tetragonal TiRu4Al3 (P4/mmm) / DFT-PBEsol (remark: doubtful: it relaxed to a cell whose proportions differ from the given one's by over 8%) / density of states within about 0.4 eV of the Fermi level 0.720 states/eV per atom / energy relative to the I4/mmm order 3.967 meV/atom
monoclinic Y2FeCoGe4 (C2), biaxial ε∥ = +0.75%, (001) plane / DFT-r2SCAN / density of states within about 0.4 eV of the Fermi level 0.678 states/eV per atom / energy relative to the unstrained cell 0.890 meV/atom / mean in-plane stress, positive in tension 1.094 GPa
monoclinic Nb8Co4SnSb3 (Cm), biaxial ε∥ = -3.6%, (100) plane / DFT-HSE06 / density of states within about 0.4 eV of the Fermi level 0.511 states/eV per atom / energy relative to the unstrained cell 47.13 meV/atom / mean in-plane stress, positive in tension -6.927 GPa
tetragonal MnGaSn (I4/mmm), ISPIN = 1 / optB86b-vdW / density of states within about 0.4 eV of the Fermi level 1.110 states/eV per atom
Hf9Cd3CN2 (P-3m1) / DFT-r2SCAN / density of states within about 0.4 eV of the Fermi level 0.477 states/eV per atom
trigonal Pb4Hg2Se5Te (P-3m1) / DFT-PBEsol / density of states within about 0.4 eV of the Fermi level 0.211 states/eV per atom / shear modulus (Hill average) 18.65 GPa / Young's modulus (Hill average) 50.44 GPa / elastic constant C11 80.89 GPa / elastic constant C12 46.06 GPa / elastic constant C13 45.28 GPa
tetragonal TaMoRh2 (P4/mmm), under 5 GPa / DFT-r2SCAN / density of states within about 0.4 eV of the Fermi level 0.663 states/eV per atom
cubic Mo4NiGaS8 (F-43m) / vdW-DF / density of states within about 0.4 eV of the Fermi level 0.472 states/eV per atom
TaIrGe (P-43m) / DFT-HSE06 / density of states within about 0.4 eV of the Fermi level 0.322 states/eV per atom
YIrAgAl5 (C2/m), +1% uniaxial strain along [010] / DFT-r2SCAN / density of states within about 0.4 eV of the Fermi level 0.311 states/eV per atom / energy relative to the unstrained cell 0.721 meV/atom / uniaxial stress, positive in tension 1.159 GPa
monoclinic Nb10Mo (C2/m) / vdW-DF3-opt2 / density of states within about 0.4 eV of the Fermi level 1.306 states/eV per atom
tetragonal Ta5Ga3 (I4/mcm), biaxial ε∥ = -0.8%, (110) plane / GAM / density of states within about 0.4 eV of the Fermi level 0.584 states/eV per atom
trigonal ZrNbCAs (P-3m1), P-3m1 ordered phase, 15% dissimilar pairs / DFT-r2SCAN / density of states within about 0.4 eV of the Fermi level 0.346 states/eV per atom
orthorhombic PdSiP2 (Ima2), in the unit cell of NiSiP2 / DFT-r2SCAN / density of states within about 0.4 eV of the Fermi level 0.288 states/eV per atom
trigonal Cr3NbHf2N6 (P3m1) / DFT-r2SCAN / density of states within about 0.4 eV of the Fermi level 0.278 states/eV per atom / spin polarisation near the Fermi level 2.86 % / largest spin moment on one atom 2.440 μB
trigonal NiTi (P-3) / optPBE-vdW / density of states within about 0.4 eV of the Fermi level 1.221 states/eV per atom
orthorhombic RhSn2 (Cmce), +2% biaxial (010) strain at constant perpendicular cell length / TM / density of states within about 0.4 eV of the Fermi level 0.400 states/eV per atom
FeCo4Ni8 (C2/m), at 2 GPa / DFT-PBEsol / density of states within about 0.4 eV of the Fermi level 1.133 states/eV per atom / spin polarisation near the Fermi level -61.45 % / largest spin moment on one atom 2.629 μB
monoclinic NbMoRu2Co2 (Cm), -1.5% biaxial (001) strain at constant perpendicular cell length / DFT-PBEsol / density of states within about 0.4 eV of the Fermi level 1.013 states/eV per atom / energy relative to the unstrained cell 13.05 meV/atom / mean in-plane stress, positive in tension -10.55 GPa
trigonal TaNbW2Co8 (P3m1) / LAK / density of states within about 0.4 eV of the Fermi level 1.339 states/eV per atom
hexagonal Y3MnAl3SiGe (P-6), alternating spin-up and spin-down (10-10) planes / HISS / density of states within about 0.4 eV of the Fermi level 0.320 states/eV per atom / largest spin moment on one atom 3.857 μB
tetragonal Cu9ZnGa2 (P4/mmm) / LDA (VWN) / density of states within about 0.4 eV of the Fermi level 0.273 states/eV per atom
triclinic SnSeTe (P1), in the unit cell of WSeTe / r2SCAN+D3(BJ) / density of states within about 0.4 eV of the Fermi level 0.388 states/eV per atom
monoclinic TlVS2O8 (C2/m) / DFT (LDA) / density of states within about 0.4 eV of the Fermi level 0.288 states/eV per atom / spin polarisation near the Fermi level 100 % / largest spin moment on one atom 1.826 μB